Simulation summary

GGA-PBEsol predicts that the (101) surface of Ta5Nb4Ru (P4/mmm) (9.5 Å film) has a surface formation energy of 2.9 J/m^2. r²SCAN gives tetragonal Zr₄CoAg₃ intermetallic (P4/mmm, #123) a total magnetic moment per atom of 0.2 μ_B/atom. r²SCAN predicts that the (100) surface of LuSeO3F (P21/m) (8.5 Å film) has a surface formation energy of 0.5 J/m^2. AM05 gives a neutral Hf vacancy in trigonal HfTiSi (hafnium titanium silicide) (P31m, #157) (27-atom cell, chemical potentials of the pure elements) (remark: doubtful: it includes the strain energy of another functional's geometry) an E_form of 4.8 eV. r²SCAN gives an atomically thin sheet of rhombohedral CaITeTl (R3m, #160) (number of layers: 1) (remark: doubtful) a conduction band minimum below the vacuum level of 3.4 eV. optB88-vdW gives monoclinic La₂Ir₂Ni intermetallic (C2/m, #12) a DOS near EF (about ±0.4 eV) of 0.669 states/eV per atom. HSE gives the (110) surface of V3Cr2Ru (P4/mmm) (8.2 Å film) (remark: doubtful: it includes the strain energy of another functional's geometry) a surface formation energy of 3.4 J/m^2. GGA-PBEsol gives TiAlBr2Cl4 (P-1) a formation energy of -1.4 eV atom⁻¹. DFT-LDA gives the (110) surface of tetragonal ordered NiGa₀.₈Al₀.₂ (P4/mmm, #123) (film thickness 8.2 Å) (remark: doubtful) a DOS near EF (about ±0.2 eV) of 0.573 states/eV per atom. r²SCAN gives the (010) surface of orthorhombic Hf₃Mo₂Pd intermetallic (Cmmm, #65) (film thickness 13.7 Å) a surface formation energy of 2.6 J/m^2. DFT-LDA predicts that the (110) surface of tetragonal MoRh₂Zn intermetallic (P4/mmm, #123) (film thickness 3.9 Å) has a DOS near EF (about ±0.2 eV) of 1.212 states/eV per atom. GGA-PBEsol predicts that the (100) surface of Sc2Se2Te (Immm) (5.9 Å film) (remark: doubtful: the gap is so narrow that the bands may be crossed or inverted) has a theoretical direct gap Eg,dir of 0.139 eV. r²SCAN gives the (10-10) surface of ZrPo (P63/mmc) (13.0 Å film) a work function Φ of 3.6 eV. GGA-PBEsol gives tetragonal Cr₄Fe intermetallic (I4/m, #87) a V/N of 11 Å^3/atom. MEAM (force field) gives the (110) surface of tetragonal Ag₄Cu intermetallic (I4/m, #87) (film thickness 13.4 Å) a surface formation energy of 1.0 J/m^2. GGA-PBEsol gives KErS2 (R-3m) a theoretical energy separation between the highest filled and lowest empty states of 0.141 eV. AM05 gives LiLuSTe (P3m1) an orientationally averaged effective hole mass (harmonic average) of 0.330 m₀. GGA-PBEsol predicts that BaPd2Al9 (P6/mmm) has a DOS near EF (about ±0.4 eV) of 0.361 states/eV per atom. MS0 gives Sr2Ca3Bi2O2 (P-4m2) an electron effective mass m* of 0.18 m₀. r²SCAN gives a neutral Fe-on-Pt antisite (next to 2 Fe and 10 Ni) in monoclinic FePt₃Ni₈ intermetallic (P2/m, #10) (24-atom host supercell) an average outward displacement of the defect's nearest neighbors of -0.041 Å and a maximum displacement of a host atom from its unrelaxed position of 0.075 Å. WC predicts that the (100) surface of tetragonal Ba₂Sr₄Bi₃O₂ (barium strontium bismuth oxide) (I4/mmm, #139) (film thickness 7.6 Å) has a DOS near EF (about ±0.2 eV) of 0.586 states/eV per atom. BLYP+D3(BJ) predicts that orthorhombic BrCa₄SbTe₂ (Cccm, #66) (remark: doubtful: it includes the strain energy of another functional's geometry) has a formation energy of -1.8 eV atom⁻¹. DFT-LDA gives Ba2CuNi3P8 (P-4m2) a theoretical band-gap energy of 0.0 eV. GGA-PBEsol gives tetragonal HfZr₄Zn intermetallic (P4/mmm, #123) a lowest optical-branch frequency at the BZ center (negative for an imaginary mode) of 52.55 cm^-1. r²SCAN predicts that a Cl-for-B substitution in hexagonal YRh₃B₂ (yttrium rhodium boride) (P6/mmm, #191) (1-in-12 replacement) (remark: doubtful: the result may have an error that comes from the set-up or the analysis) has a mean distance between the dopant and its 6 nearest neighbours of 2.610 Å. GGA-PBEsol predicts that a Li-for-Si substitution in tetragonal Hf₃Si₂ (hafnium silicide) (P4/mbm, #127) (1-in-12 replacement) has a DOS near EF (about ±0.4 eV) of 0.708 states/eV per atom. HSE predicts that the (001) surface of monoclinic Hf₃N₄ (hafnium nitride) (C2/m, #12) (film thickness 10.8 Å) has a mean NN distance of 2.085 Å, a z_max − z_min of the slab's atomic positions of 9.031 Å and a shortest nearest-neighbor distance of 2.017 Å. GGA-PBEsol predicts that Al2GeSe (I-42d) (remark: without LO-TO splitting) has a highest optical phonon frequency at Γ of 387 cm^-1. HSE predicts that a Nb-for-Pt substitution (site 1 of 2) in trigonal VPt₃S₈ (vanadium platinum sulfide) (P3̄m1, #164) (1-in-9 replacement) has a largest atomic spin magnetic moment of 1.248 μB. r²SCAN gives the (11-20) surface of ZrNiCuAl (P-6m2) (6.2 Å film) a DOS near EF (about ±0.2 eV) of 0.811 states/eV per atom. r²SCAN gives the (100) surface of monoclinic HLuOSe (P2₁/m, #11) (film thickness 15.2 Å) an IP of 5.4 eV. r²SCAN predicts that a Pb-for-Ni substitution in awaruite (FeNi₃) (1-in-24 replacement) (remark: doubtful) has a total magnetization of the cell of 40.11 μB.